Calculated properties

We ran rVV10 on As1 Cl1 Se1 (space group C2/m) and found that its hole conductivity effective mass (directional harmonic mean) is 0.669 m_e, its polycrystalline shear modulus in the Voigt-Reuss-Hill approximation is 11.66 GPa, its Hill-averaged Young's modulus is 30.75 GPa and its Poisson's ratio (Voigt–Reuss–Hill average) is 0.318. We ran DFT (PBEsol) on Hg1 Se1 Te3 Zn3 (space group R3m) (same cell size and shape as HgZn3STe3) and found that its minimum optical phonon frequency ω_min at the Γ point (imaginary modes negative) is 19.10 cm^-1. When InGa5Sb6 (space group P3m1) is calculated with r²SCAN+SOC, the enthalpy of formation is -0.2 eV atom⁻¹. When Br3 Cl1 S4 Zr2 (space group P1) is calculated with rVV10, the V/N is 26 Å^3/atom.